First-principles data

| Compound | Case | Theory | Remark | Result |
|---|---|---|---|---|
| gaseous SiMe2(NHSiMe3) | name: dimethyl(trimethylsilylamido)silicon | ωB97X-D3(BJ) | - | net atomic charge on the central Si from Hirshfeld population analysis 0.28 e; stockholder (Hirshfeld) charge on each methyl ligand -0.09 e; Hirshfeld charge on the trimethylsilylamido ligand -0.11 e; Hirshfeld spin population on the central Si atom 0.70; Hirshfeld spin density on each methyl ligand 0.09; Hirshfeld spin population on the trimethylsilylamido ligand 0.13 |
| gaseous SiH3(SiMe3)⁺ | doublet, cation of: (trimethylsilyl)silane | ωB97X-D3(BJ) | - | net atomic charge on the central Si from Hirshfeld population analysis 0.44 e; Hirshfeld net atomic charge of each hydrogen atom bonded only to the central silicon atom -0.02 e; Hirshfeld charge on the trimethylsilyl ligand 0.61 e; Hirshfeld spin population on the central Si atom 0.45; Hirshfeld ρ_s per terminal H at the central Si 0.03; Hirshfeld spin population on the trimethylsilyl ligand 0.46 |
| gaseous Si(CH2SiMe3)F3⁻ | doublet, anion of: trifluoro(trimethylsilylmethyl)silane | ωB97X-D3(BJ) | the ion is at best metastable | net atomic charge on the central Si from Hirshfeld population analysis 0.20 e; Hirshfeld charge on the trimethylsilylmethyl ligand -0.32 e; lowest F Hirshfeld atomic charge -0.30 e; maximum Hirshfeld partial charge among the F atoms -0.28 e; Hirshfeld spin population on the central Si atom 0.66; Hirshfeld spin population on the trimethylsilylmethyl ligand 0.11 |
| gaseous Si(CH2SiMe3)F3 | name: trifluoro(trimethylsilylmethyl)silane | ωB97X-D3(BJ) | - | net atomic charge on the central Si from Hirshfeld population analysis 0.57 e; Hirshfeld charge on the trimethylsilylmethyl ligand 0.00 e; Hirshfeld partial charge on each fluorine atom -0.20 e |